First-principles data

According to PBEsol+DMFT, V2CO [P4/mmm] (remark: not the ground state) has a largest persistent d-electron local moment in the paramagnet of 1.779 Bohr magnetons and a maximum equal-time d-shell moment of 2.298 Bohr magnetons.

According to PBEsol+DMFT, TiCu3 [Pm-3m] has a largest persistent d-electron local moment in the paramagnet of 0.772 Bohr magnetons, a maximum equal-time d-shell moment of 1.785 Bohr magnetons and a quasiparticle mass enhancement of 1.441.

At the PBEsol+DMFT level, monoclinic AlNbO4 [C2/m] (+1% biaxial strain in the (001) plane) shows a largest persistent d-electron local moment in the paramagnet of 0.056 Bohr magnetons and a maximum equal-time d-shell moment of 1.371 Bohr magnetons.

According to PBEsol+DMFT, Ir2NiAu2 [R-3m] (on the lattice of Ir2Cu2Ni) has a largest persistent d-electron local moment in the paramagnet of 0.202 Bohr magnetons, a maximum equal-time d-shell moment of 0.982 Bohr magnetons and a quasiparticle mass enhancement of 1.325.

According to PBEsol+DMFT, TaCo3 [Fmmm] has a largest persistent d-electron local moment in the paramagnet of 0.446 Bohr magnetons, a maximum equal-time d-shell moment of 1.491 Bohr magnetons and a quasiparticle mass enhancement of 1.688.

At the PBEsol+DMFT level, HfTaNi4Si4 [Cmmm] (under 5 GPa) shows a largest persistent d-electron local moment in the paramagnet of 0.061 Bohr magnetons, a maximum equal-time d-shell moment of 0.951 Bohr magnetons and a quasiparticle mass enhancement of 1.123.

According to PBEsol+DMFT, Ti3Cd [P6_3/mmc] has a largest persistent d-electron local moment in the paramagnet of 0.372 Bohr magnetons, a maximum equal-time d-shell moment of 1.748 Bohr magnetons and a quasiparticle mass enhancement of 1.378.

According to PBEsol+DMFT, BaV2O6 [C2/m] has a largest persistent d-electron local moment in the paramagnet of 0.000 Bohr magnetons and a maximum equal-time d-shell moment of 1.468 Bohr magnetons.

According to PBEsol+DMFT, Sn2MoSiO6 [R3] has a largest persistent d-electron local moment in the paramagnet of 1.811 Bohr magnetons and a maximum equal-time d-shell moment of 2.152 Bohr magnetons.

According to PBEsol+DMFT, Mn3Ni2 [P4/mmm] has a largest persistent d-electron local moment in the paramagnet of 3.519 Bohr magnetons and a maximum equal-time d-shell moment of 3.678 Bohr magnetons.

At the PBEsol+DMFT level, MoSi2-type Ti2Pd [I4/mmm] shows a largest persistent d-electron local moment in the paramagnet of 0.070 Bohr magnetons, a maximum equal-time d-shell moment of 1.665 Bohr magnetons and a quasiparticle mass enhancement of 1.174.

At the PBEsol+DMFT level, Ti2Cu3Ga [R-3m] shows a largest persistent d-electron local moment in the paramagnet of 0.771 Bohr magnetons, a maximum equal-time d-shell moment of 1.780 Bohr magnetons and a quasiparticle mass enhancement of 1.633.

At the PBEsol+DMFT level, InCoF6 [R-3] shows a largest persistent d-electron local moment in the paramagnet of 3.815 Bohr magnetons and a maximum equal-time d-shell moment of 3.837 Bohr magnetons.

According to PBEsol+DMFT, TaW2VP4 [C2] has a largest persistent d-electron local moment in the paramagnet of 0.227 Bohr magnetons, a maximum equal-time d-shell moment of 1.834 Bohr magnetons and a quasiparticle mass enhancement of 1.103.

At the PBEsol+DMFT level, face-centered cubic Pd (uniaxial strain ε = +1.6% along [111]) shows a largest persistent d-electron local moment in the paramagnet of 0.141 Bohr magnetons, a maximum equal-time d-shell moment of 0.740 Bohr magnetons and a quasiparticle mass enhancement of 1.306.

At the PBEsol+DMFT level, NiCuGaAl [F-43m] shows a largest persistent d-electron local moment in the paramagnet of 0.012 Bohr magnetons, a maximum equal-time d-shell moment of 0.925 Bohr magnetons and a quasiparticle mass enhancement of 1.073.

According to PBEsol+DMFT, C40 VSi2 has a largest persistent d-electron local moment in the paramagnet of 0.207 Bohr magnetons, a maximum equal-time d-shell moment of 1.832 Bohr magnetons and a quasiparticle mass enhancement of 1.220.

According to PBEsol+DMFT, Fe3CoNi2 [P4/mmm] has a largest persistent d-electron local moment in the paramagnet of 2.089 Bohr magnetons and a maximum equal-time d-shell moment of 2.508 Bohr magnetons.

At the PBEsol+DMFT level, tetragonal MoO2 (under +3.6% shear between [110] and [001]) shows a largest persistent d-electron local moment in the paramagnet of 1.674 Bohr magnetons and a maximum equal-time d-shell moment of 2.154 Bohr magnetons.

At the PBEsol+DMFT level, V2Ta [P-3m1] shows a largest persistent d-electron local moment in the paramagnet of 0.411 Bohr magnetons, a maximum equal-time d-shell moment of 1.925 Bohr magnetons and a quasiparticle mass enhancement of 1.321.

According to PBEsol+DMFT, LiNbO3-type MgTiO3 has a largest persistent d-electron local moment in the paramagnet of 0.000 Bohr magnetons and a maximum equal-time d-shell moment of 1.169 Bohr magnetons.

According to PBEsol+DMFT, SrPdPt2O6 [Cmmm] ((100) plane strained biaxially by +4.5%, remaining dimensions unchanged) has a largest persistent d-electron local moment in the paramagnet of 0.016 Bohr magnetons and a maximum equal-time d-shell moment of 0.857 Bohr magnetons.

According to PBEsol+DMFT, Ti2WAl [P4/mmm] has a largest persistent d-electron local moment in the paramagnet of 0.106 Bohr magnetons, a maximum equal-time d-shell moment of 1.613 Bohr magnetons and a quasiparticle mass enhancement of 1.096.

According to PBEsol+DMFT, ZrVSn [I4/mmm] has a largest persistent d-electron local moment in the paramagnet of 0.420 Bohr magnetons, a maximum equal-time d-shell moment of 1.990 Bohr magnetons and a quasiparticle mass enhancement of 1.337.